With LDA, we obtain for the TiSi2-type TiGe2(001) surface (4.4 Å film) a work function of 4.1 eV. Calculations on Al substituting for Ga in CaAg3Ga2 in P6/mmm (1 in 12) with LDA yield a density of states within about 0.4 eV of the Fermi level of 0.399 states/eV per atom.